r2SCAN+rVV10 run on 7.5 Cl/nm² adsorbed on the initially bare 4H-SiC (11-20) surface, reaction Cl(g) → Cl(surface), surface area of 1.07 nm² per cell (remark: this method missed its lab check on metals) finished: mean energy of reaction for building up this coverage from zero = -3.73 eV
HSE06//r2SCAN+rVV10 run on Si(111)-H surface with 10.4 nm⁻² of additional adsorbed H on top of one H per top Si atom, reaction 1/2 H2(g) → H(surface), surface area of 1.15 nm² per cell (remark: r2SCAN+rVV10 missed its lab check on metals; a rebuilt layer, which a real surface needn't reach) finished: mean reaction energy between 6.9 nm⁻² and this coverage = -0.05 eV
HSE06//r2SCAN+rVV10 run on α-quartz SiO2(10-10) with 7.6 vicinal silanols per nm², after replacing 7.6 OH per nm² by Cl, reaction OH(surface) + 1/2 Cl2(g) → Cl(surface) + 1/2 O2(g) + 1/2 H2(g), surface area of 1.31 nm² per cell (remark: not checked against measurements) finished: mean energy of reaction for building up this coverage from zero = 2.12 eV
HSE06//r2SCAN+rVV10 run on initially unpassivated, dimerized germanium (100) in the buckled p(2×2) structure, after adsorbing 1.6 sulfur atoms per nm², reaction 1/2 S2(g) → S(surface), surface area of 1.28 nm² per cell (remark: r2SCAN+rVV10 missed its lab check on metals; a rebuilt layer, which a real surface needn't reach) finished: mean energy of reaction for building up this coverage from zero = -1.61 eV, mean reaction energy between 0.8 nm⁻² and this coverage = -1.74 eV